We ran rev-vdW-DF2 on the reaction HI* → H* + I* on Rh(111) precovered with 1.9 (EtCp) per nm² (1.57 nm² cell) (remark: not checked against measurements) and found that its ΔrE for separately adsorbed species is -2.10 eV.
We ran r2SCAN+rVV10//rev-vdW-DF2 on the SiCl-elimination step cyclo[C(CH3)(SiCl)CHCHCHCH]* → (MeCp)* + SiCl* on an Si-terminated HfSi(210) slab (cell axes ordered b < c < a) (remark: not checked against measurements) and found that its ΔrE for separately adsorbed species is -0.30 eV.